We ran MS2 on Co₃FeGa₂ (P4/mmm) and found that its magnetization M is 0.90 μB per atom.

When Mg₂N₃Ta(100) (Cmc2₁) (film thickness 15.2 Å) is calculated with TASK, the ionization potential is 4.59 eV.

We ran DFT-r2SCAN on Pt₁₂Sc₃Ta (P4/mmm) and found that its length of lattice vector a is 3.974 Å and its unit cell dimension c is 15.92 Å.

We ran r2SCAN+rVV10 on a Sb dopant on a Ti site (site 3 of 3) in O₇PbTi₃ (P2₁/m) (sublattice concentration 1/12) (remark: doubtful: it includes the strain energy of another functional's geometry) and found that its substitution energy E_sub is 6.86 eV.

When AsFrSe₃ (P2₁) is calculated with DFT-r2SCAN, the orientationally averaged effective hole mass (harmonic average) is 1.990 m0.

When a neutral Sn monovacancy in Ge₇Sn (Imm2) (32-atom supercell) is calculated with DFT-HSE06, the DOS within ~0.4 eV of EF is 0.123 states/eV per atom.

We ran BEEF-vdW on an O dopant on a S site in As₂STi₅ (Pbam) (sublattice concentration 1/4) and found that its DOS within ~0.4 eV of EF is 0.785 states/eV per atom.

We ran DFT-PBEsol on neutral antisite Zn on the Zr sublattice in Zn₃Zr₂ (P4/mbm) (30-atom supercell) and found that its DOS within ~0.4 eV of EF is 0.595 states/eV per atom.